Computed values

According to DFT (r2SCAN), trigonal Hf₃TiIn₂C₂ (P3m1) has a stiffness coefficient c11 of 293 GPa, a stiffness coefficient c12 of 67.6 GPa, a stiffness coefficient c13 of 63.5 GPa, a stiffness coefficient c33 of 261 GPa, a stiffness coefficient c44 of 90.0 GPa and a stiffness coefficient c14 of 2.4 GPa.
At the r2SCAN+U level, tetragonal Ba₂MnSbO₆ (I4/mmm) shows a stiffness coefficient c11 of 307 GPa, a stiffness coefficient c12 of 77.5 GPa, a stiffness coefficient c13 of 84.5 GPa, a stiffness coefficient c33 of 157 GPa, a stiffness coefficient c44 of 92.6 GPa and a stiffness coefficient c66 of 92.3 GPa.
At the DFT (r2SCAN) level, orthorhombic Zr₄CoNi₃ (Pmm2) shows a stiffness coefficient c44 of 79.2 GPa, a stiffness coefficient c55 of 6.5 GPa and a stiffness coefficient c66 of 67.2 GPa.
According to DFT (r2SCAN), triclinic Pt₂Zn₁₃ (P1̄) has a stiffness coefficient c44 of 46.5 GPa, a stiffness coefficient c55 of 35.4 GPa, a stiffness coefficient c66 of 31.4 GPa, a stiffness coefficient c14 of 3.3 GPa, a stiffness coefficient c15 of -6.0 GPa and a stiffness coefficient c16 of 12.1 GPa.
At the r2SCAN+U level, CaU(PO4)2 (Pnma) shows a stiffness coefficient c11 of 228 GPa, a stiffness coefficient c12 of 37.1 GPa, a stiffness coefficient c13 of 72.4 GPa, a stiffness coefficient c22 of 263 GPa, a stiffness coefficient c23 of 78.9 GPa and a stiffness coefficient c33 of 291 GPa.
According to DFT (r2SCAN), hexagonal Nb₂Ni₃Ge (P6₃/mmc) has a stiffness coefficient c11 of 361 GPa, a stiffness coefficient c12 of 124 GPa, a stiffness coefficient c13 of 146 GPa, a stiffness coefficient c33 of 373 GPa and a stiffness coefficient c44 of 101 GPa.
According to DFT (r2SCAN), monoclinic RbV₅S₈ (Cm) has a stiffness coefficient c11 of 117 GPa, a stiffness coefficient c12 of 34.8 GPa, a stiffness coefficient c13 of 35.7 GPa, a stiffness coefficient c22 of 144 GPa, a stiffness coefficient c23 of 38.5 GPa and a stiffness coefficient c33 of 115 GPa.
According to r2SCAN+rVV10, triclinic C₈H₂₂MnSi₂ (P1̄) has a stiffness coefficient c11 of 33.3 GPa, a stiffness coefficient c12 of 4.7 GPa, a stiffness coefficient c13 of 5.3 GPa, a stiffness coefficient c22 of 17.2 GPa, a stiffness coefficient c23 of 7.4 GPa and a stiffness coefficient c33 of 21.5 GPa.